{"formula": "RbCrTe2", "sg": "R3m, no. 160", "xc": "r2SCAN+rVV10", "ab-plane hole mass [m0]": 0.59}
{"formula": "LaNi4Sn6", "sg": "Fmm2, no. 42", "xc": "r2SCAN", "free-carrier plasma frequency [eV]": 3.24, "RMS Fermi velocity [×10⁵ m/s]": 4.15, "figure of merit ρ_0λ [×10⁻¹⁶ Ω m²]": 20.7, "ħω_p,min [eV]": 2.98, "Drude plasma energy (maximum over directions) [eV]": 3.55, "resistivity scaling figure of merit ρλ for the best axis [×10⁻¹⁶ Ω m²]": 17.4}
{"formula": "Rb2EuMgSb2", "sg": "P-4m2", "xc": "r2SCAN+rVV10", "main component V_zz of the EFG tensor at Sb [×10²¹ V/m²]": -21.4, "asymmetry parameter of the electric field gradient at Sb": 0.68, "absolute value of the nuclear quadrupole coupling constant of antimony [MHz]": 281, "highest NQR transition frequency for Sb [MHz]": 78.3}
{"formula": "Hf6IrAl2", "sg": "P-62m, no. 189", "xc": "r2SCAN", "DOS(E_F) [per eV per atom]": 0.88}
{"formula": "La2Ni4IrSn3", "sg": "P-4m2, no. 115", "xc": "r2SCAN", "nearest-neighbour Ni–Ir distance [Å]": 2.53, "nearest-neighbour Ni–Sn distance [Å]": 2.53, "nearest-neighbour La–Ni distance [Å]": 3.30}
{"formula": "Mg2RhAu", "sg": "P4/mmm, no. 123", "xc": "r2SCAN", "ε′(633 nm)": -16, "ε_2 at 633 nm": 15}
{"formula": "VNi12Cu3", "sg": "P4/mmm, no. 123", "xc": "r2SCAN", "main component V_zz of the EFG tensor at V [×10²¹ V/m²]": -0.22, "asymmetry parameter of the electric field gradient at V": 0.00, "absolute value of the nuclear quadrupole coupling constant of vanadium [MHz]": 0.276, "highest NQR transition frequency for V [MHz]": 0.059}
{"formula": "Sc2SnP", "sg": "R-3m, no. 166", "xc": "r2SCAN", "ρλ along the worst axis [×10⁻¹⁶ Ω m²]": 42.0}
{"formula": "LaFe4P12", "sg": "Im-3, no. 204", "xc": "r2SCAN", "mean Bader charge on lanthanum atoms [e]": 1.62, "mean Bader charge on iron atoms [e]": 0.29, "mean Bader charge on phosphorus atoms [e]": -0.23}
{"formula": "Sc3NiAl2", "sg": "P4/mmm, no. 123", "xc": "r2SCAN", "main component V_zz of the EFG tensor at Ni [×10²¹ V/m²]": -0.32, "asymmetry parameter of the electric field gradient at Ni": 0.00, "absolute value of the nuclear quadrupole coupling constant of nickel [MHz]": 1.27, "highest NQR transition frequency for Ni [MHz]": 0.635, "main component V_zz of the EFG tensor at Al [×10²¹ V/m²]": -0.47, "asymmetry parameter of the electric field gradient at Al": 0.00}
{"formula": "Ba2SmCu3O6", "sg": "P4/mmm", "xc": "r2SCAN+U", "mean Ba Bader volume [Å3]": 23.7, "mean Sm Bader volume [Å3]": 14.3, "mean Cu Bader volume [Å3]": 13.9, "mean O Bader volume [Å3]": 12.6}
{"formula": "CaPdGe", "sg": "P-62m, no. 189", "xc": "r2SCAN", "DOS(E_F) [per eV per atom]": 0.39}